Calculated properties

With r²SCAN+rVV10, we obtain for In2Al2Si11C11O6 [P3m1] a net moment of 0.00 μB/atom.
Calculations on Hf3Ge2Nb2N4 [P-6m2] with DFT-r2SCAN yield a volume of 13.3 Å³/atom.
With r²SCAN+rVV10, we obtain for BN [Fmm2] a net moment of 0.00 μB/atom.
Calculations on a (103) slab of Ru2AlSi [P4/mmm] with DFT-r2SCAN yield a work function of 4.48 eV.
With r²SCAN+rVV10, we obtain for a (001) slab of Pb2Bi2O4Te [I4/mmm] an ionization energy of 2.95 eV.
Calculations on Ba8AgBi8Cl39 [P2] with HSEsol yield a calculated least direct gap of 0.92 eV and a density of 3.89 g/cm³.
Calculations on AuTaWO6 [C2221] with r²SCAN+U yield a net moment of 0.00 μB/atom.
Calculations on TaIr7 [P-6m2] with DFT-r2SCAN yield a density of 21.78 g/cm³, an energy above competing phases of 67 meV/atom, a cohesive energy of 7.54 eV/atom and a states at Fermi level of 0.77 per eV per atom.
Calculations on Cs11La13N2Se3S20 [Pm] with r²SCANh yield a density of 4.46 g/cm³ and an energy above competing phases of 35 meV/atom.
Calculations on La2Te2S [Cmc21] with r²SCANh yield a calculated band gap of 2.07 eV.
Calculations on Ta10NbPd [P4/mmm] with DFT-PBEsol yield a density of 16.04 g/cm³, an energy above competing phases of 7 meV/atom and a states at Fermi level of 0.97 per eV per atom.
With r²SCAN+rVV10, we obtain for CsAgI2 [Cmcm] a density of 5.03 g/cm³ and a cohesive energy of 2.74 eV/atom.
With DFT-r2SCAN, we obtain for Sr3RuO6 [P21/c] an energy of formation of -2.33 eV/atom.
With DFT-r2SCAN, we obtain for a (100) slab of spinel Ni3S4 an adsorption energy of O by r2SCAN of 1.51 eV, an adsorption energy of OOH by r2SCAN of 4.27 eV and an adsorption energy of O less that of OOH by r2SCAN of -2.76 eV.
With DFT-r2SCAN, we obtain for TiTlB [Cmcm] a density of 8.98 g/cm³, a cohesive energy of 4.71 eV/atom and a states at Fermi level of 0.496 per eV per atom.
With DFT-r2SCAN, we obtain for Tl2AlF5 [P4/mmm] a net moment of 0.00 μB/atom.
With DFT-r2SCAN, we obtain for AgScZrTiTe6 [P312] an energy of formation of -0.91 eV/atom.
Calculations on a (101) slab of Mg8MoSn7Sb15Te [P1] with DFT-r2SCAN yield a surface energy of 0.46 J/m2.
With r²SCAN+rVV10, we obtain for CsB3H [I4/mmm] a shear modulus of 23 GPa and a Young's modulus of 59 GPa.
With DFT-r2SCAN, we obtain for Cu2SiSe3 [Imm2] a bulk modulus of 72 GPa.
With a fit to the RPA's screening (on r²SCAN's bands), we obtain for chalcopyrite BeSnAs2 [I-42d] an inverse range of the screening of 1.21 Å⁻¹.
Calculations on GeAs2Te4 [P63mc] with rev-vdW-DF2 yield a net moment of 0.00 μB/atom.
With DFT-r2SCAN, we obtain for the H interstitial in Sm5Pt2Sb [I4/mcm] (remark: 4f moments left out) a binding energy of one added H atom of 1.04 eV, a volume that one added H atom takes up of 2.5 Å³ and a change of the cell's net moment with one H atom added of 0.00 μB.
Calculations on ordered PtAs0.5P1.5 [R-3] with r²SCAN+rVV10 yield a volume of 16.1 Å³/atom.
With DFT-r2SCAN, we obtain for Cu2BeGeSe4 [I-4] a volume of 20.3 Å³/atom.
Calculations on NaPd3 [Pm-3m] with DFT-r2SCAN yield a volume of 15.6 Å³/atom.
Calculations on a (01-11) slab of NbMoC [P3m1] with DFT-r2SCAN yield a surface energy of 2.28 J/m2.
Calculations on Hf6NTe2 [P21212] with DFT-r2SCAN yield a net moment of 0.00 μB/atom.
In experiments on MoO3 (Pnma), the band gap is 2.9 eV (crystalline). Calculations on MoO3 [P213] with r²SCAN+U yield a calculated band gap of 2.73 eV.
With DFT-r2SCAN, we obtain for a (110) slab of MnGa2 [P-1] a work function of 4.44 eV.
With DFT-HSE06, we obtain for SrCa2O3 [P-3m1] a least vertical distance from the electrons' band to the next, near its edge, in HSE06, up to 5 eV of 2.11 eV.
With DFT-r2SCAN, we obtain for CrRh2Se4 [C2/m] a bulk modulus of 77 GPa.